Computed values

clean Mo(110), ordered monolayer of the phosphonic acid C2H7O3P (R-PO(OH)2 → RPO3H* + ½ H2, R = ethyl), 4.09 molecules per square nanometre, with 2 in the computational cell / r2SCAN+rVV10 on rev-vdW-DF2 geometries (remark: not checked against measurements) / energy change per molecule on reaction of the gas with the uncoated surface (negative if energy is released): -3.06 eV / bare-substrate work function: 4.77 eV
bare Cu(100), ordered monolayer of the phosphonic acid C18H39O3P (R-PO(OH)2 → RPO3* + H2, R = octadecyl), 3.94 molecules per nm², 1 per cell / optB88-vdW on rev-vdW-DF2 geometries (remark: not checked against measurements) / energy change per molecule on reaction of the gas with the uncoated surface (negative if energy is released): -3.44 eV
bare wurtzite ZnO(10-10), ordered monolayer of the thiol C8H18S (R-SH → RS* + H*, R = octyl, H* on a surface anion), 3.98 molecules per square nanometre, with 2 in the computational cell / r2SCAN+rVV10 on rev-vdW-DF2 geometries (remark: not checked against measurements) / energy change per molecule on reaction of the gas with the uncoated surface (negative if energy is released): -2.57 eV
alpha-phase Al2O3 with a clean exposed (0001) plane, ordered monolayer of the phosphonic acid C18H39O3P (R-PO(OH)2 → RPO3H* + H*, R = octadecyl, H* on a surface anion), 3.41 molecules per square nanometre, with 2 in the computational cell / optB88-vdW on rev-vdW-DF2 geometries (remark: not checked against measurements; protons moved, so the layer isn't quite the equation's product; includes a rearrangement of the surface) / energy change per molecule on reaction of the gas with the uncoated surface (negative if energy is released): -5.73 eV
clean Ru(0001), ordered monolayer of the carboxylic acid C3H6O2 (R-COOH → RCOO* + ½ H2, R = ethyl), 5.29 molecules per square nanometre, with 1 in the computational cell / BEEF-vdW on rev-vdW-DF2 geometries (remark: not checked against measurements) / energy change per molecule on reaction of the gas with the uncoated surface (negative if energy is released): -1.07 eV / bare-substrate work function: 5.23 eV
unfunctionalized TiN(100), ordered monolayer of the thiol C4H10S (R-SH → RS* + ½ H2, R = butyl), 4.48 molecules per square nanometre, with 2 in the computational cell / BEEF-vdW on rev-vdW-DF2 geometries (remark: not checked against measurements) / energy change per molecule on reaction of the gas with the uncoated surface (negative if energy is released): -1.07 eV / bare-substrate work function: 3.14 eV
Si(111), with one H on each top Si atom, ordered monolayer of the alkene C14H25F3 (Si-H* + R-CH=CH2 → Si-CH2CH2R*, R = 12,12,12-trifluorododecyl), 3.91 molecules per nm², 2 per cell / rev-vdW-DF2 (remark: not checked against measurements) / energy change per molecule on reaction of the gas with the uncoated surface (negative if energy is released): -2.36 eV / ΔE_rxn per unit area (vs uncoated surface + gas, negative if exothermic): -9.2 eV/nm²
clean monoclinic WO3(001), ordered monolayer of the thiol C2H6S (R-SH → RS* + H*, R = ethyl, H* on a surface anion), 3.69 molecules per square nanometre, with 2 in the computational cell / r2SCAN+rVV10 on rev-vdW-DF2 geometries (remark: not checked against measurements; protons moved, so the layer isn't quite the equation's product) / energy change per molecule on reaction of the gas with the uncoated surface (negative if energy is released): -1.19 eV
clean W(110), ordered monolayer of the phosphonic acid C8H19O3P (R-PO(OH)2 → RPO3H* + ½ H2, R = octyl), 3.54 molecules per square nanometre, with 1 in the computational cell / r2SCAN+rVV10 on rev-vdW-DF2 geometries (remark: not checked against measurements) / energy change per molecule on reaction of the gas with the uncoated surface (negative if energy is released): -3.46 eV / bare-substrate work function: 5.02 eV
OH-terminated α-cristobalite SiO2(101) (single silanols, 4.9 nm⁻²), ordered monolayer of the aminosilane C14H16F17NSi (O-H* + R-SiMe2(NMe2) → O-SiMe2R* + HNMe2, R = 1H,1H,2H,2H-perfluorodecyl), 2.45 molecules per square nanometre, with 2 in the computational cell / r2SCAN+rVV10 on rev-vdW-DF2 geometries (remark: not checked against measurements) / energy change per molecule on reaction of the gas with the uncoated surface (negative if energy is released): -1.60 eV
bare anatase TiO2(101), ordered monolayer of the alcohol C18H38O (R-OH → RO* + H*, R = octadecyl, H* on a surface anion), 3.45 molecules per nm², 2 per cell / rev-vdW-DF2 (remark: not checked against measurements; protons moved, so the layer isn't quite the equation's product) / energy change per molecule on reaction of the gas with the uncoated surface (negative if energy is released): -2.41 eV / ΔE_rxn per unit area (vs uncoated surface + gas, negative if exothermic): -8.3 eV/nm²
clean Co(0001), ordered monolayer of the amine C6H7N (R-NH2 → RNH2*, R = phenyl), 3.17 molecules per square nanometre, with 1 in the computational cell / rev-vdW-DF2 (remark: not checked against measurements) / energy change per molecule on reaction of the gas with the uncoated surface (negative if energy is released): -1.10 eV / ΔE_rxn per unit area (vs uncoated surface + gas, negative if exothermic): -3.5 eV/nm² / bare-substrate work function: 5.23 eV
clean Rh(111), ordered monolayer of the thiol C12H26S (R-SH → RS* + ½ H2, R = dodecyl), 4.6 molecules per square nanometre, with 2 in the computational cell / rev-vdW-DF2 (remark: not checked against measurements) / energy change per molecule on reaction of the gas with the uncoated surface (negative if energy is released): -2.92 eV / ΔE_rxn per unit area (vs uncoated surface + gas, negative if exothermic): -13.4 eV/nm² / bare-substrate work function: 5.46 eV
bare rutile SnO2(110), ordered monolayer of the thiol C8H18S (R-SH → RS* + H*, R = octyl, H* on a surface anion), 2.33 molecules per square nanometre, with 1 in the computational cell / BEEF-vdW on rev-vdW-DF2 geometries (remark: not checked against measurements; sensitive to the slab's thickness) / energy change per molecule on reaction of the gas with the uncoated surface (negative if energy is released): -2.06 eV
unfunctionalized Cu2O(111), ordered monolayer of the amine C8H19N (R-NH2 → RNH2*, R = octyl), 3.23 molecules per square nanometre, with 1 in the computational cell / rev-vdW-DF2 (remark: not checked against measurements; a non-stoichiometric surface may be more stable; includes a rearrangement of the surface) / energy change per molecule on reaction of the gas with the uncoated surface (negative if energy is released): -2.23 eV / ΔE_rxn per unit area (vs uncoated surface + gas, negative if exothermic): -7.2 eV/nm²
clean monoclinic HfO2(-111), ordered monolayer of the phosphonic acid C8H19O3P (R-PO(OH)2 → RPO3H* + H*, R = octyl, H* on a surface anion), 4.58 molecules per square nanometre, with 2 in the computational cell / r2SCAN+rVV10 on rev-vdW-DF2 geometries (remark: not checked against measurements; a proton has passed between the heads, so the equation gives their average form) / energy change per molecule on reaction of the gas with the uncoated surface (negative if energy is released): -3.52 eV
bare Au(111), ordered monolayer of the thiol C4H10S (R-SH → RS* + ½ H2, R = butyl), 4.58 molecules per nm², 1 per cell / BEEF-vdW on rev-vdW-DF2 geometries (remark: not checked against measurements; without the metal adatoms that real thiolates bind; without the herringbone reconstruction) / energy change per molecule on reaction of the gas with the uncoated surface (negative if energy is released): -0.31 eV
clean Ag(111), ordered monolayer of the carboxylic acid C9H18O2 (R-COOH → RCOO* + ½ H2, R = octyl), 5.56 molecules per square nanometre, with 2 in the computational cell / optB88-vdW on rev-vdW-DF2 geometries (remark: not checked against measurements) / energy change per molecule on reaction of the gas with the uncoated surface (negative if energy is released): -1.29 eV
bare AlN(10-10), ordered monolayer of the thiol C18H38S (R-SH → RS* + H*, R = octadecyl, H* on a surface anion), 4.32 molecules per nm², 2 per cell / r2SCAN+rVV10 on rev-vdW-DF2 geometries (remark: not checked against measurements) / energy change per molecule on reaction of the gas with the uncoated surface (negative if energy is released): -4.58 eV